Computed values

formula & symmetry & case & theory & remark & result \\
\hline
magnesium oxide(111) surface & Fm-3m & relaxed 1×1 slab with O and Mg terminations, thickness 17.0 Å, interlayer spacing at the cut 1.21 Å, O-terminated face, O at a depth of 2.18 Å from the outermost atom & r2SCAN & may depend on the slab's thickness & atomic displacement along the outward surface normal from the bulk-truncated position -0.05 Å; in-plane displacement from the bulk position 0.00 Å; partial charge from Bader analysis -1.61 e; shortest oxygen-magnesium distance 2.067 Å; atomic moment μ$_{at}$ 0.09 Bohr magnetons \\
hafnium oxide(101) surface & P2$_{1}$/c & baddeleyite-type, axes a < b < c with β = 100°, slab thickness 16.8 Å, relaxed in a 1×1 surface supercell, cleavage between planes spaced 1.10 Å, O outermost top and bottom, the Hf site 0.61 Å deeper than the outermost atom & r2SCAN & - & atomic displacement along the outward surface normal from the bulk-truncated position -0.23 Å; in-plane displacement from the bulk position 0.18 Å; partial charge from Bader analysis 2.53 e; shortest hafnium-oxygen distance 1.949 Å \\
MoC & P-6m2 & (0001) surface, WC-type structure, 16.9 Å slab, relaxed in the 1×1 cell, cut between atomic planes 1.41 Å apart, with Mo outermost on one side and C on the other, on the side cut with Mo outermost, for the C atom 1.33 Å below the outermost atom & r2SCAN & - & atomic displacement along the outward surface normal from the bulk-truncated position 0.05 Å; in-plane displacement from the bulk position 0.00 Å; partial charge from Bader analysis -1.26 e; shortest carbon-molybdenum distance 2.143 Å \\
LiTaO3 & R3c & (10-11) surface, LiNbO3-type structure, 16.9 Å slab, relaxed in the 1×1 cell, a corrugated cut whose sides interlock by 0.60 Å, with O outermost on both sides, on one of the slab's two faces, for the O atom 1.43 Å below the outermost atom & r2SCAN & may depend on the slab's thickness; the slab may have begun to change phase, so it may depend on the thickness & atomic displacement along the outward surface normal from the bulk-truncated position 0.17 Å; in-plane displacement from the bulk position 0.18 Å; partial charge from Bader analysis -1.31 e; shortest oxygen-lithium distance 1.877 Å \\
molybdenum phosphide(11-20) surface & P-6m2 & WC-type structure, 16.2 Å slab relaxed in a 1×1 surface cell, cleaved between planes 1.62 Å apart, mixed Mo/P termination on both faces, for the Mo atom 1.77 Å below the topmost atom & r2SCAN & r2SCAN probably overstates the clean faces' magnetism; may depend on the slab's thickness & atomic displacement along the outward surface normal from the bulk-truncated position -0.01 Å; in-plane displacement from the bulk position 0.01 Å; partial charge from Bader analysis 0.80 e; shortest molybdenum-phosphorus distance 2.434 Å; atomic moment μ$_{at}$ 0.10 Bohr magnetons \\
ZrN & Fm-3m & (111) surface, 15.9 Å slab, relaxed in the 1×1 cell, cut between atomic planes 1.32 Å apart, with N outermost on one side and Zr on the other, on the side cut with Zr outermost, for the outermost Zr atom & r2SCAN & r2SCAN probably overstates the clean faces' magnetism & atomic displacement along the outward surface normal from the bulk-truncated position -0.04 Å; in-plane displacement from the bulk position 0.00 Å; partial charge from Bader analysis 0.99 e; shortest zirconium-nitrogen distance 2.268 Å; atomic moment μ$_{at}$ 0.26 Bohr magnetons \\
cobalt & Fm-3m & surface step with line direction [011] on the (100) plane, unreconstructed monolayer-high step modeled by a (5 -1 1) vicinal slab with 6.1 Å terraces, at the Co site having 8 neighbors within a radius of 2.94 Å & PBEsol & - & outward displacement from the bulk position normal to the vicinal surface -0.05 Å; average bond length change relative to bulk -1.2 %; centroid of the occupied d-projected DOS with respect to E$_{F}$ -2.10 eV; atomic moment μ$_{at}$ 1.82 Bohr magnetons \\
HfC & Fm-3m & (100) surface, 16.2 Å slab, relaxed in the 1×1 cell, cut between atomic planes 2.32 Å apart, with Hf and C outermost on both sides, for the Hf atom 0.08 Å below the outermost atom & r2SCAN & - & atomic displacement along the outward surface normal from the bulk-truncated position -0.08 Å; in-plane displacement from the bulk position 0.00 Å; partial charge from Bader analysis 1.99 e; shortest hafnium-carbon distance 2.219 Å \\
molybdenum & Im-3m & kink in the [-111]-directed step bounding the (211) terrace, Mo atom with coordination number 7 (cutoff 3.25 Å) on the unreconstructed (15 7 10) vicinal surface, kink spacing 8.1 Å, terrace width 11.6 Å & PBEsol & - & outward displacement from the bulk position normal to the vicinal surface -0.25 Å; average bond length change relative to bulk -4.3 %; centroid of the occupied d-projected DOS with respect to E$_{F}$ -2.12 eV \\
Al & Fm-3m & kink in the B step (close-packed, with a triangular microfacet) on the (111) surface, unreconstructed, from the vicinal (13 15 7) surface with kinks 9.9 Å apart and terraces 8.2 Å wide, for the Al atom with 10 neighbours within 3.41 Å & PBEsol & - & outward displacement from the bulk position normal to the vicinal surface 0.18 Å; average bond length change relative to bulk 0.9 % \\